First-principles data

tantalum(V) nitride in Cmcm, Ta-site Pb, on the 8f site with 6 N neighbours at a mean 2.09 Å; DD-RSH-CAM; dNN(Pb–N) at q = +3 2.11 Å; off-center displacement of Pb (charge state +3) 1.77 Å; dNN(Pb–N) at q = -1 2.07 Å; off-center displacement of Pb (charge state -1) 0.13 Å; dNN(Pb–N) at q = -3 2.18 Å; off-center displacement of Pb (charge state -3) 0.26 Å
splitting of surface-bound Si3H8 into adsorbed SiH3SiHSiH3 and one hydrogen adatom on the silicon-terminated (110) face of Mo3Si precovered with 5.9 iodine atoms per square nanometer, 1.35 nm² cell; rev-vdW-DF2 (remark: this method missed its lab check on clean surfaces' barriers; it may split as it lands; the layer rearranges into a higher form than its reference, and a lower one may exist); forward activation barrier from the adsorbed reactant 1.04 eV
unsupported 5-cation-layer HfO2 (111) slab cleaved from the centrosymmetric orthorhombic Pbcn phase, indexed on a 4.9 × 5.7 × 5.2 Å cell, at -3% biaxial strain, bare; r2SCAN+rVV10 (remark: not checked against measurements; it may have no barrier to the lower form; only metastable); average nearest-neighbour bond length in cation plane 1 starting from the higher-vacuum-level face 2.075 Å; average nearest-neighbour bond length in cation plane 2 starting from the higher-vacuum-level face 2.090 Å; average nearest-neighbour bond length in cation plane 3 starting from the higher-vacuum-level face 2.103 Å; average nearest-neighbour bond length in cation plane 4 starting from the higher-vacuum-level face 2.113 Å; average nearest-neighbour bond length in cation plane 5 starting from the higher-vacuum-level face 2.087 Å
tetragonal strontium titanate, Ti-site Pd, charge -2, spin 1, about Ci symmetry, nucleus: Ti with 6 O at 1.80 to 2.02 Å, 3.89 Å from the atom with the most spin, mean of 2 alike; HSE (remark: hardly checked against measurements for such a metal; much of the isotropic part may be the PAW potential's error; some of the distortion may be the host's own; the orbital term is left out, and may be large); ⁴⁷Ti Fermi contact term a_iso -3.31 MHz
molybdenum disilicide in I4/mmm, vacancy on the Mo sublattice; r2SCAN + transition-state theory with r2SCAN vibrations (remark: this method missed its lab check on diffusion in compounds; a lower path may exist; uses lower magnetic states in which it wasn't relaxed); lg D of the defect itself, ⊥ c, 300 °C, D in cm² s⁻¹ -50.7
A-type lanthanum oxide, La-site Ge, net spin 1 μB at charge 0 and 0 μB at charge -1, in a metastable form at charge -1; HISS (remark: one charge is never the lowest (negative U); such values missed their lab check); photon energy of vertical emission on electron capture at charge 0, if radiative 0.47 eV; vertical defect-to-conduction-band transition energy, initial charge -1 4.28 eV
Zn on W's site in amorphous WSi2, mean over sites; PBEsol on r2SCAN geometries (remark: not checked against measurements; a learned potential made the glass; sites were chosen for an easy hop of the host's atom); hopping barrier to a neighbouring vacant W site 0.64 eV
t-Hf0.5Zr0.5O2 (101) slab in vacuum (P42/nmc, 6 cation layers), indexed on a 3.6 × 3.6 × 5.2 Å cell, Hf and Zr in alternate planes, bare, doped with 2 Dy for Hf and 1 O vacancy per 45 Å² cell, dopants in the second cation layer; LDA on r2SCAN+rVV10 geometries (remark: the same calculation in r2SCAN+rVV10 missed its lab check; the doped film is only metastable with the dopants in the middle; includes a rearrangement of a face with the dopants in the middle); energy change on moving Dy from the film's middle to the site, negative if favorable -0.503 eV per Dy
a 2-atom In cluster on bare WC(0001), ending in W, unreacted with the surface; GGA-PBEsol (remark: the same calculation in r2SCAN+rVV10 missed its lab check); total energy difference, heaped or upright configuration minus flat-lying configuration 1.59 eV
bixbyite indium oxide in Ia-3, O-site N paired with a vacancy on the O sublattice, net spin 0 μB at charge +3 and 1 μB at charge +2, in a metastable form at charge +2; HISS (remark: one charge is never the lowest (negative U); the pair isn't bound at some charges; such values missed their lab check); vertical defect-to-conduction-band transition energy, initial charge +2 1.21 eV
Sc-doped polar orthorhombic HfO2 (Pca2₁) with Sc on 6.25% of cation sites and charge-compensating vacancies on 1.56% of O sites, (111) film at -1% biaxial strain, one quasi-random Hf30Sc2O63 cell, uniform polarization reversal through the tetragonal structure; HSE06 on r2SCAN+rVV10 geometries; theoretical energy gap (at the transition state) 5.62 eV
monoclinic (P21/c) ZrO2 with Ba on 6.25% of the cation sites and Nb on 12.5% of the cation sites, stress-free, one quasi-random Zr26Nb4Ba2O64 cell; GGA-PBEsol (remark: not checked against measurements); energy difference from the polar Pca2_1 phase, E − E(Pca2_1) -56.4 meV per formula unit
low quartz SiO2(10-10) with 7.6 vicinal silanols per square nanometre, etch step (*O)SiF3 + HF(g) + NH3(g) → *OH + NH3(g) + SiF4(g) (HF breaking the last Si-O back bond, with NH3 as the proton's relay; once the site has reacted with 2 HF), 1.31 nm² cell; rev-vdW-DF2//r2SCAN+rVV10 (remark: r2SCAN+rVV10 missed its lab check on barriers; a higher saddle may lie on the way); transition state energy ETS referenced to the free reactants -0.29 eV; ΔE‡_rev (adsorbed products → TS) 0.89 eV
Ga vacancy near the pseudomorphic Al0.25Ga0.75N/GaN(0001) interface, 3.6 Å into the GaN from interface 1, the Ga face, (0001), of GaN against Al0.25Ga0.75N, at a site bonded to 4 N; r²SCAN (remark: one site in one model; the defect moves or rebonds away from this site; includes a wider rearrangement of the stack; the same calculation in HSE06 missed its lab check); defect effective U parameter centered on charge state +3 0.80 eV
bare silicon (111) in the adatom and rest-atom (2×2) reconstruction, reacted GaMe3 (split into C2H6Ga (on Si) and CH3 (on Si)), coverage 0.65 per nm²; r2SCAN on r2SCAN+rVV10 geometries (remark: the real surface's full reconstruction is left out; other products may be lower); ΔVL on adsorption with respect to the adsorbate-free substrate -0.47 eV
Ru2Al3 in I4/mmm, Sb on Al's site, the lowest of the inequivalent sites, rich limits set by the pure elements or spontaneous vacancies, ignoring other compounds; PBEsol on r2SCAN geometries (remark: not checked against measurements); dissolution energy of Sb from bulk Sb (Ru-rich) -0.08 eV; dissolution energy of Sb from bulk Sb (Al-rich) 1.04 eV
scission of the Ge–O linkage in Ge(GeH3)(OH)2–OGeH3 (cluster representing the native oxide on Ge) by HCl in water, 3 further explicit waters, etchant at 1 mol/L, its parts already together, associative path; PBE0-D3(BJ)/SMD//B3LYP-D4 (remark: this method missed its lab check; the change with temperature is unreliable); log10 of the Eyring rate constant per bond (s⁻¹) at 80 °C and 1 M preassociated etchant 8.3
V_N + F near the Si2N2O/Si(001) interface, 0.2 Å into the Si from interface 1; HSE (remark: one site in one model); net spin moment, q = +2 0.00 μ_B; d(F–Si), shortest bond of the F atom, q = +2 1.649 Å; intrinsic atomic orbital (IAO) partial charge of F in charge state +2 -0.50 e
amorphous mixed oxide of indium, gallium and zinc in the atomic proportions 2:1:1, Ga atom (bonded to 5 O; 3.51 Å from the defect) at an O vacancy (charge +2; the missing O was bonded to 2 Ga and 1 Zn; nearest metals Ga at 1.8 Å, Zn at 1.9 Å, Ga at 2.7 Å, Ga at 2.7 Å and Ga at 3.4 Å); HSE06 on r2SCAN geometries (remark: such values missed their lab check; a learned potential made the glass); nuclear quadrupole coupling constant C_Q of ⁷¹Ga 9.3 MHz
cubic yttrium oxide, Y-site Cu, on the Y site with 6 O neighbours at a mean 2.28 Å, net spin 2 μB at charge 0 and 1 μB at charge -1, in a metastable form at charge -1; HISS (remark: the carrier changes its orbital on the way; the host also self-traps holes; such barriers missed their lab check, and real ones can be far lower); classical hole capture barrier at charge -1 from the configuration coordinate diagram 0.11 eV; nonradiative hole capture barrier in the Marcus approximation, charge state -1 before capture 0.05 eV
β-gallium oxide, Ga-site Be paired with an interstitial H atom, charge +1, spin 1/2, on the Ga site with 4 O at a mean 1.84 Å, about C1 symmetry, nucleus: Ga with 4 O at 1.81 to 1.93 Å, 1.93 Å from the atom with the most spin; HSE (remark: the isotropic part lacks core polarization); Fermi contact term for ⁶⁹Ga -66.4 MHz; b(⁶⁹Ga) (axial hf term, A∥ = a + 2b) -1.17 MHz
amorphous In-Ga-Zn oxide (In:Ga:Zn = 1:4:1), O atom (of a hydroxyl; neighbours Ga at 1.93 Å (which has 5 O), In at 2.30 Å (6 O); H at 0.967 Å; 0.97 Å from the defect) at interstitial H (charge +1; as a hydroxyl; nearest metals Ga at 2.4 Å, In at 2.8 Å, Ga at 2.8 Å, Ga at 3.0 Å and In at 3.1 Å); r2SCAN ΔSCF (remark: a learned potential made the glass; without the cell's charged background, about 0.2 eV higher per unit of positive charge); ΔBE(O 1s) relative to the O mean in the defect-free film 1.39 eV
cleavage of adsorbed SiH2Cl2 to adsorbed SiH2Cl plus adsorbed Cl on Ni/Si-terminated NiSi(111) precovered to 1.9 dmap per nm², 1.54 nm² cell, dmap: 1-dimethylamino-2-propoxide; RPBE//rev-vdW-DF2 (remark: the layer has a lower arrangement that the search missed; the barrier may be too high, as the path starts above the reactants' lowest state; only an estimate, as no saddle converged); reverse barrier height, Eb,rev, from products at infinite separation on the surface 2.11 eV; transition-state energy referenced to the vapour-phase reactant 1.62 eV
gas-phase reaction Ta(NH2)2Cl3 + NH3 → Ta(NH2)3Cl2 + HCl; PBE0-D3(BJ)//ωB97X-D3(BJ) (remark: the same calculation in ωB97M-V missed its lab check on activation energies; the saddle lies below the separated products); H(TS) − H(separated reactants) at 298 K on the singlet (S = 0) surface 24.1 kJ mol⁻¹
2H-molybdenum disulfide in P63/mmc, S-site C paired with Mo-site Re, 2H polytype, at the measured lattice, charge 0, Cs symmetry, local vibrational mode: the highest of 3; r²SCAN; kinetic energy distribution (KED) fraction for the C atom in the defect 0.94; angle of the mode eigenvector to the crystallographic c axis at the defect's carbon atom 53 °
intermediate in the aqueous cleavage of the Si-O bond of Si(OSiH3)3-OH (a cluster model of SiO2) by water (helped by acetic acid), 3 further explicit waters, etchant at 1 mol/L, associative path; at this point: adduct; B3LYP-D4/C-PCM; Si-O bond distance (bond to the leaving group) 1.679 Å
amorphous mixed oxide of indium, gallium and zinc in the atomic proportions 2:3:1, O atom (bonded to 3 Ga; 2.92 Å from the defect) at interstitial H (charge +1; as a hydroxyl; nearest metals Ga at 2.4 Å, Ga at 2.6 Å, In at 2.7 Å, Ga at 2.8 Å and Ga at 3.0 Å); r²SCAN (remark: such values missed their lab check; a learned potential made the glass; the sign means little, as η is near 1); C_Q(¹⁷O) 3.48 MHz; electric field gradient asymmetry parameter 0.95
amorphous mixed oxide of indium, gallium and zinc in the atomic proportions 2:1:2, O atom (bonded to 3 In and 1 Zn; 2.99 Å from the defect) at interstitial H (charge -1; as H on metal; nearest metals In at 1.8 Å, Zn at 1.9 Å, Ga at 2.7 Å, Zn at 2.8 Å and In at 3.6 Å); HSE06 on r2SCAN geometries (remark: such values missed their lab check; a learned potential made the glass; usually not the lowest form at this charge; includes a lasting rearrangement of the glass); C_Q(¹⁷O) 4.65 MHz
2H-aluminum nitride, Al-site B paired with Al-site Si, charge 0, spin 1/2, about C1 symmetry, nucleus: Al with 4 N at 1.89 to 1.92 Å, 3.11 Å from the atom with the most spin; r2SCAN on HSE06 geometries (remark: the isotropic part lacks core polarization); ²⁷Al isotropic hyperfine coupling constant 24.3 MHz; ²⁷Al anisotropic hyperfine constant b (A∥ = a + 2b) 1.60 MHz
reaction 3/2 HfSi(s) + SiH3Cl(g) → 5/4 HfSi2(s) + 1/4 HfCl4(g) + 3/2 H2(g); RPBE//rev-vdW-DF2 (remark: this method missed its lab check, putting depositions too far uphill); electronic energy change of the reaction, ΔE -0.34 eV; Gibbs reaction energy at 200 °C, all gases at 1 bar each -0.72 eV; Gibbs reaction energy at 300 °C, all gases at 1 bar each -0.79 eV; Gibbs reaction energy at 400 °C, all gases at 1 bar each -0.86 eV
the product complex of the gas-phase silylation HfI4 + SiHCl3 → Hf(SiCl3)I3 + HI, singlet; ωB97X-D3(BJ); Hf–I separation for the bond that undergoes scission in the reaction 3.04 Å; Mayer bond order for the hafnium–iodine bond that undergoes cleavage in the reaction 0.42; H–Si separation for the bond that undergoes scission in the reaction 4.83 Å; Mayer bond order for the hydrogen–silicon bond that undergoes cleavage in the reaction 0.00; Hf-Si internuclear distance for the bond formed in going from reactants to products 2.66 Å; MBO(Hf–Si) for the bond formed during the reaction 0.76
initially bare Ge(100), with buckled dimers (p(2×2)), then modified (added Cl: 4.7 per nm²), recoil ejection of Cl from the surface, kick along the outward normal to the Cl atom, which has 1 Cl-Ge bond to the surface and is outermost, 1.28 nm² cell at 0 K; r2SCAN+rVV10 on r2SCAN geometries (remark: the same calculation in r2SCAN missed its lab check on differences between elements' cohesive energies); energy cost of removing a neutral chlorine atom with all atomic positions fixed 3.65 eV